With r2SCAN+rVV10, we obtain for Rh2 Te4 Zn1 [#227] a first-neighbor distance r(Rh–Te) of 2.65 Å and a first-neighbor distance r(Zn–Te) of 2.67 Å. With r2SCAN, we obtain for Co1 Rh8 [#139] a nearest-neighbour Rh–Rh distance of 2.63 Å and a first-neighbor distance r(Co–Rh) of 2.65 Å. With r2SCAN, we obtain for Fe6NiGaN2 [Fm-3m] a first-neighbor distance r(Fe–N) of 1.89 Å, a first-neighbor distance r(Fe–Ga) of 2.67 Å and a first-neighbor distance r(Fe–Ni) of 2.67 Å. Calculations on Na2 O3 Ru1 [#12] with r2SCAN yield a first-neighbor distance r(Ru–O) of 1.98 Å and a first-neighbor distance r(Na–O) of 2.23 Å. Calculations on KDySiSe4 [P21] with r2SCAN+rVV10 yield a first-neighbor distance r(Si–Se) of 2.24 Å, a first-neighbor distance r(Dy–Se) of 2.90 Å and a first-neighbor distance r(K–Se) of 3.28 Å. With r2SCAN, we obtain for Al1 Mg14 Zn1 [#187] a first-neighbor distance r(Mg–Zn) of 3.07 Å, a nearest-neighbour Mg–Mg distance of 3.08 Å and a first-neighbor distance r(Mg–Al) of 3.10 Å. Calculations on As2 Bi1 La4 P1 [#10] with r2SCAN+rVV10 yield a first-neighbor distance r(La–As) of 3.05 Å, a first-neighbor distance r(La–P) of 3.11 Å and a first-neighbor distance r(La–Bi) of 3.20 Å. With r2SCAN, we obtain for Cu1 Ni4 Zn5 [#123] a first-neighbor distance r(Ni–Zn) of 2.48 Å and a first-neighbor distance r(Cu–Zn) of 2.57 Å.